Sc$_{2}$Ni$_{3}$Pt$_{3}$ in Pmmm, orthorhombic
functional: r2SCAN
first-neighbor distance r(Ni–Pt): 2.65 Å
first-neighbor distance r(Sc–Ni): 2.68 Å

K$_{3}$Bi$_{2}$NpTe$_{6}$ in C2/m, monoclinic
functional: r2SCAN+rVV10
first-neighbor distance r(Bi–Te): 3.16 Å
first-neighbor distance r(Np–Te): 3.18 Å
first-neighbor distance r(K–Te): 3.49 Å

VGe in Cmcm
functional: r2SCAN
first-neighbor distance r(V–Ge): 2.49 Å

Y2NiRh3As4 in P-4m2
functional: r2SCAN
first-neighbor distance r(Rh–As): 2.40 Å
first-neighbor distance r(Ni–As): 2.48 Å
first-neighbor distance r(Y–As): 3.16 Å

Na$_{3}$TcN$_{3}$ in P2$_{1}$/c, monoclinic
functional: r2SCAN
first-neighbor distance r(Tc–N): 1.76 Å
first-neighbor distance r(Na–N): 2.32 Å

RbK3In2Br6 in C2/m
functional: r2SCAN+rVV10
first-neighbor distance r(K–Br): 3.23 Å
first-neighbor distance r(In–Br): 3.29 Å
first-neighbor distance r(Rb–Br): 3.37 Å

Eu$_{3}$Gd(PO$_{4}$)$_{4}$ in Cm, monoclinic
functional: r2SCAN
first-neighbor distance r(P–O): 1.54 Å
first-neighbor distance r(Gd–O): 2.36 Å
first-neighbor distance r(Eu–O): 2.37 Å

TlCeAlSe$_{4}$ in P2$_{1}$/m, monoclinic
functional: r2SCAN+rVV10
first-neighbor distance r(Al–Se): 2.34 Å
first-neighbor distance r(Ce–Se): 2.87 Å
first-neighbor distance r(Tl–Se): 3.17 Å

CsPuS$_{2}$ in R$\bar{3}$m, rhombohedral
functional: r2SCAN+rVV10
first-neighbor distance r(Pu–S): 2.82 Å
first-neighbor distance r(Cs–S): 3.49 Å

Y8SnSb3Te4 in R-3m
functional: r2SCAN+rVV10
first-neighbor distance r(Y–Sn): 3.02 Å
first-neighbor distance r(Y–Sb): 3.04 Å
first-neighbor distance r(Y–Te): 3.13 Å

Ca3Zn9Ge2 in Immm
functional: r2SCAN
nearest-neighbour Zn–Zn distance: 2.55 Å
first-neighbor distance r(Zn–Ge): 2.57 Å
first-neighbor distance r(Ca–Zn): 3.07 Å

RbTaMoO$_{6}$ in Imma, orthorhombic
functional: r2SCAN
first-neighbor distance r(Mo–O): 1.89 Å
first-neighbor distance r(Ta–O): 1.96 Å
first-neighbor distance r(Rb–O): 3.12 Å

Hf3Pd4 in R-3
functional: r2SCAN
first-neighbor distance r(Hf–Pd): 2.69 Å
nearest-neighbour Pd–Pd distance: 2.77 Å

Ga(NH$_{3}$)$_{2}$Cl$_{3}$ in C2/m, monoclinic
functional: r2SCAN+rVV10
first-neighbor distance r(N–H): 1.02 Å
first-neighbor distance r(Ga–N): 2.00 Å
first-neighbor distance r(Ga–Cl): 2.34 Å

Ag$_{2}$AlF$_{5}$ in Cmcm, orthorhombic
functional: r2SCAN
first-neighbor distance r(Al–F): 1.78 Å
first-neighbor distance r(Ag–F): 2.27 Å

Ba3Ge2Bi2 in Immm
functional: r2SCAN+rVV10
nearest-neighbour Ge–Ge distance: 2.56 Å
first-neighbor distance r(Ge–Bi): 2.97 Å
first-neighbor distance r(Ba–Ge): 3.38 Å
first-neighbor distance r(Ba–Bi): 3.67 Å

CaLaZnSn in F$\bar{4}$3m, cubic
functional: r2SCAN
first-neighbor distance r(Ca–Sn): 3.31 Å
first-neighbor distance r(Ca–Zn): 3.31 Å
first-neighbor distance r(La–Zn): 3.31 Å

HfTiMoCu in P4mm, tetragonal
functional: r2SCAN
first-neighbor distance r(Ti–Mo): 2.69 Å
first-neighbor distance r(Ti–Cu): 2.76 Å
first-neighbor distance r(Hf–Cu): 2.81 Å

ordered BaAg$_{2}$In$_{0.5}$Ga$_{1.5}$ in P$\bar{4}$m2, tetragonal
functional: r2SCAN
first-neighbor distance r(Ag–Ga): 2.66 Å
first-neighbor distance r(Ag–In): 2.81 Å
first-neighbor distance r(Ba–Ag): 3.55 Å

K$_{2}$PuSbS$_{4}$ in P2/m, monoclinic
functional: r2SCAN+rVV10
first-neighbor distance r(Sb–S): 2.78 Å
first-neighbor distance r(Pu–S): 2.80 Å
first-neighbor distance r(K–S): 3.17 Å

Pd(BF$_{4}$)$_{2}$ in C2/m, monoclinic
functional: r2SCAN+rVV10
first-neighbor distance r(B–F): 1.35 Å
first-neighbor distance r(Pd–F): 2.18 Å

MgRh$_{4}$Zn$_{2}$Si in P4/mmm, tetragonal
functional: r2SCAN
first-neighbor distance r(Rh–Si): 2.53 Å
first-neighbor distance r(Rh–Zn): 2.53 Å
first-neighbor distance r(Mg–Rh): 2.64 Å

K$_{2}$NaSbF$_{6}$ in P2$_{1}$/c, monoclinic
functional: r2SCAN
first-neighbor distance r(Sb–F): 2.20 Å
first-neighbor distance r(Na–F): 2.28 Å
first-neighbor distance r(K–F): 2.66 Å

Rb$_{2}$PbInCl$_{5}$ in Cmc2$_{1}$, orthorhombic
functional: r2SCAN+rVV10
first-neighbor distance r(In–Cl): 2.77 Å
first-neighbor distance r(Pb–Cl): 2.84 Å
first-neighbor distance r(Rb–Cl): 3.32 Å